Calculated properties

CsNa₂As (space group R3̄m) by LDA (VWN) (remark: doubtful: it includes the strain energy of another functional's geometry) → energy relative to the Pmmn structure 28.65 meV/atom
RhPd₃ (space group C2/m) by PET-OMat-S (machine-learned potential) → energy relative to the Pmmn structure -39.50 meV/atom